Calculations on C on O's site next to Ti on Zr's site in monoclinic ZrO2 (space group P21/c) (charge +1, spin 1/2, on the O site with 3 Zr at a mean 2.09 Å, about C1 symmetry, nucleus: Zr with 6 O at 2.04 to 2.28 Å and 1 C at 2.39 Å, 2.39 Å from the atom with the most spin) with r²SCAN on HSE06 geometries (remark: not checked against measurements; this charge is never the stable one; the sign means little, as η is near 1) yield a ⁹¹Zr quadrupole coupling constant C_Q of -25.4 MHz.